KGaSe₂ in #122
functional: PET-OMat-S (machine-learned potential)
lowest q = 0 optical phonon frequency ν_opt (minus sign if imaginary): 42.75 1/cm

ordered Mg₀.₅Zn₀.₅VF₅ in #5
functional: optB88-vdW
average volume per atom: 12.6 Å³ per atom